DFT results

| compound | system | method | remark | result |
|---|---|---|---|---|
| rocksalt magnesium oxide | magnesium-site osmium, minimum-energy configuration at every charge state | DD-r2SCAN | not checked against measurements | (+/0) donor level above the valence band 4.64 eV; pressure dependence of the (+1/0) level above E_V, d(E_T − E_V)/dP -2 meV/GPa; pressure coefficient of the (+1/0) transition level relative to the conduction band, as depth below the CBM 66 meV/GPa |
| c-silicon | beryllium interstitial defect, spin state with total moment 0 μB for defect charge +2 and 1 μB for defect charge +1 | HISS | this method missed its lab check | (2+/+) double donor level above the valence band 0.55 eV; (2+/+) double donor level below the conduction band 0.87 eV |
| substitutional defect Re_Mo in an unsupported 2H-MoS2 sheet one monolayer thick | - | dielectric-dependent range-separated hybrid r2SCAN | a charge is only barely stable; such values missed their lab check | (0/-) acceptor level above the valence band 2.68 eV; (0/-) acceptor level below the conduction band 0.08 eV; charge-state transition energy E(0/-1) on the absolute vacuum scale -3.98 eV |
| C-type yttrium oxide | yttrium-site tantalum, 24d site, 6-fold O coordination, mean distance 2.28 Å | G₀W₀@r2SCAN + r2SCAN relaxation energies | spin-orbit coupling matters here, and is left out; less sure for a partly filled d or f shell; the carriers may be the host's own; a charge may not be stable; the host's gap may be too narrow; not converged with the cell's size; not checked against measurements | (0/-) acceptor level above the valence band 5.56 eV |